First-principles data

r2SCAN meta-GGA run on CaO in Fm3̄m, pure shear stress on the (111) plane in the [112̄] direction finished: lowest vibrational frequency of a small supercell strained 14% in shear (rigid translations removed, imaginary shown as negative) = 4.12 THz, lowest vibrational frequency of a small supercell strained 17.5% in shear (rigid translations removed, imaginary shown as negative) = 2.63 THz
r2SCAN meta-GGA run on TiSi2 in Cmcm, C49 structure, axes a < c < b, in shear on (010) along [100], other stresses relaxed finished: lowest vibrational frequency of a small supercell strained 14% in shear (rigid translations removed, imaginary shown as negative) = 4.26 THz, lowest vibrational frequency of a small supercell strained 17.5% in shear (rigid translations removed, imaginary shown as negative) = 3.40 THz
r2SCAN meta-GGA run on RuO2 in P42/mnm, rutile-type structure, in tension along [001], other stresses relaxed finished: minimum phonon frequency over q-points commensurate with a small supercell at a tensile strain of 10% (excluding acoustic modes at Γ, imaginary given as negative) = 1.31 THz, minimum phonon frequency over q-points commensurate with a small supercell at a tensile strain of 12.5% (excluding acoustic modes at Γ, imaginary given as negative) = 1.15 THz
r2SCAN meta-GGA run on ZrN in Fm-3m, under a constant hydrostatic tension of 2 GPa, in shear on (110) along [1-10], other stresses relaxed, stress and strain counted from the hydrostatic state (remark: past the first instability in r2SCAN) finished: lowest vibrational frequency of a small supercell strained 14% in shear (rigid translations removed, imaginary shown as negative) = -3.97 THz, lowest vibrational frequency of a small supercell strained 17.5% in shear (rigid translations removed, imaginary shown as negative) = -7.17 THz
r2SCAN meta-GGA run on GaN in F4̄3m, under uniaxial tension along [111], all other stress components relaxed finished: minimum phonon frequency over q-points commensurate with a small supercell at a tensile strain of 12.5% (excluding acoustic modes at Γ, imaginary given as negative) = 3.48 THz
r2SCAN meta-GGA run on Nb in Im3̄m, pure shear stress on the (112) plane in the [111̄] direction (remark: the structure may change to another form before the highest stress; past the first instability in r2SCAN) finished: lowest vibrational frequency of a small supercell strained 31.5% in shear (rigid translations removed, imaginary shown as negative) = 0.99 THz, lowest vibrational frequency of a small supercell strained 38.5% in shear (rigid translations removed, imaginary shown as negative) = -1.58 THz
r2SCAN meta-GGA run on CoAl in Pm3̄m, under uniaxial tension along [221], all other stress components relaxed (remark: run without spin, though a magnetic state lies lower at the highest stress) finished: minimum phonon frequency over q-points commensurate with a small supercell at a tensile strain of 12.5% (excluding acoustic modes at Γ, imaginary given as negative) = 4.42 THz, minimum phonon frequency over q-points commensurate with a small supercell at a tensile strain of 15% (excluding acoustic modes at Γ, imaginary given as negative) = 3.81 THz
r2SCAN meta-GGA run on ZnS in P6₃mc, wurtzite-type, stretched along [101̄0] with transverse and shear stresses relaxed to zero finished: minimum phonon frequency over q-points commensurate with a small supercell at a tensile strain of 15% (excluding acoustic modes at Γ, imaginary given as negative) = 1.66 THz
r2SCAN meta-GGA run on Sn in I4₁/amd, β-Sn structure, uniaxial tension along [110], other stress components relaxed finished: minimum phonon frequency over q-points commensurate with a small supercell at a tensile strain of 12.5% (excluding acoustic modes at Γ, imaginary given as negative) = 0.50 THz
r2SCAN meta-GGA run on AlP in F4̄3m, pure shear stress on the (111) plane in the [1̄1̄2] direction (remark: past the first instability in r2SCAN) finished: lowest vibrational frequency of a small supercell strained 28% in shear (rigid translations removed, imaginary shown as negative) = 2.00 THz, lowest vibrational frequency of a small supercell strained 31.5% in shear (rigid translations removed, imaginary shown as negative) = -0.65 THz
r2SCAN meta-GGA run on RuSi in Pm-3m, in tension along [210], other stresses relaxed finished: minimum phonon frequency over q-points commensurate with a small supercell at a tensile strain of 5% (excluding acoustic modes at Γ, imaginary given as negative) = 2.96 THz
r2SCAN meta-GGA run on BAs in F4̄3m, pure shear stress on the (111) plane in the [11̄0] direction finished: lowest vibrational frequency of a small supercell strained 28% in shear (rigid translations removed, imaginary shown as negative) = 3.94 THz
r2SCAN meta-GGA run on ZnO in P6₃mc, wurtzite, [21̄1̄0] tension at a fixed hydrostatic pressure of 8 GPa, other stress components relaxed, stress and strain relative to the hydrostatic state finished: minimum phonon frequency over q-points commensurate with a small supercell at a tensile strain of 13.1% (excluding acoustic modes at Γ, imaginary given as negative) = 1.86 THz
r2SCAN meta-GGA run on SiO₂ in P4₂/mnm, rutile-type structure, uniaxial tension along [100], other stresses relaxed finished: minimum phonon frequency over q-points commensurate with a small supercell at a tensile strain of 10% (excluding acoustic modes at Γ, imaginary given as negative) = 3.45 THz
r2SCAN meta-GGA run on NiSi in Pnma, MnP structure type (b < a < c), uniform triaxial tension (remark: past the first instability in r2SCAN) finished: frequency of the softest non-translational phonon mode in a small supercell under 8% mean linear strain (negative values denote imaginary modes) = 1.79 THz, frequency of the softest non-translational phonon mode in a small supercell under 10% mean linear strain (negative values denote imaginary modes) = -1.05 THz
r2SCAN meta-GGA run on NbC in Fm3̄m, pure shear stress on the (110) plane in the [11̄0] direction finished: lowest vibrational frequency of a small supercell strained 7% in shear (rigid translations removed, imaginary shown as negative) = 1.53 THz
DFT (PBEsol) run on Ni in Fm-3m, in tension along [100], other stresses relaxed (remark: past the first instability in PBEsol) finished: minimum phonon frequency over q-points commensurate with a small supercell at a tensile strain of 15% (excluding acoustic modes at Γ, imaginary given as negative) = 1.69 THz, minimum phonon frequency over q-points commensurate with a small supercell at a tensile strain of 17.5% (excluding acoustic modes at Γ, imaginary given as negative) = 0.99 THz, minimum phonon frequency over q-points commensurate with a small supercell at a tensile strain of 20% (excluding acoustic modes at Γ, imaginary given as negative) = -0.80 THz, minimum phonon frequency over q-points commensurate with a small supercell at a tensile strain of 30% (excluding acoustic modes at Γ, imaginary given as negative) = -3.73 THz
r2SCAN meta-GGA run on GeTe in R3m, polar rhombohedral phase, tension in the [101̄1] direction, other stresses zero finished: minimum phonon frequency over q-points commensurate with a small supercell at a tensile strain of 12.5% (excluding acoustic modes at Γ, imaginary given as negative) = 0.83 THz